DFT results

According to TM, cubic MgTiRhAl intermetallic in F-43m has an orientationally averaged effective hole mass (harmonic average) of 1.030 mₑ.
According to mBJ, cubic zirconium rhodium phosphide ZrRhP in F-43m has an orientationally averaged effective hole mass (harmonic average) of 0.364 mₑ.
At the PBEsol level, tetragonal CdK2S4Si in I-42m shows an orientationally averaged effective hole mass (harmonic average) of 1.470 mₑ, a shear modulus (VRH average) of 13.80 GPa, a Young's modulus (Voigt–Reuss–Hill average) of 35.61 GPa, an elastic modulus C11 of 49.50 GPa and an elastic modulus C12 of 13.19 GPa.
At the LDA level, monoclinic GeHf2S4Se2 in Cm (remark: doubtful: the gap is so narrow that the bands may be inverted) shows an orientationally averaged effective hole mass (harmonic average) of 0.348 mₑ.
At the AM05 level, monoclinic ordered GaTa0.5Nb0.5O4 in Cm (remark: doubtful) shows an orientationally averaged effective hole mass (harmonic average) of 2.558 mₑ.
According to PBEsol, tetragonal beryllium gold gallium selenide Be2AuGaSe4 in I-42m has an orientationally averaged effective hole mass (harmonic average) of 0.263 mₑ, a shear modulus (VRH average) of 31.42 GPa, a Young's modulus (Voigt–Reuss–Hill average) of 82.46 GPa, an elastic modulus C11 of 101.0 GPa and an elastic modulus C12 of 56.44 GPa.
According to optB86b-vdW, B4AsP3 in Cm has an orientationally averaged effective hole mass (harmonic average) of 0.352 mₑ and an alloy formation enthalpy from the P63mc parent compounds BAs and BP of 14.04 meV per atom.
At the SCAN+rVV10 level, Ge3SeS5 in R3 shows an orientationally averaged effective hole mass (harmonic average) of 0.482 mₑ.
At the AM05 level, CdLa2SiO6 in R-3 (remark: doubtful) shows an orientationally averaged effective hole mass (harmonic average) of 1.994 mₑ.
According to LDA, monoclinic scandium aluminum niobium oxide ScAlNb2O8 in P2 has an orientationally averaged effective hole mass (harmonic average) of 1.869 mₑ.
According to r2SCAN, monoclinic mercury indium lead bromide HgIn2PbBr4 in C2/m has an orientationally averaged effective hole mass (harmonic average) of 0.633 mₑ.
According to r2SCAN, trigonal Cd3S2Se4Zn3 in P3m1 has an orientationally averaged effective hole mass (harmonic average) of 0.393 mₑ.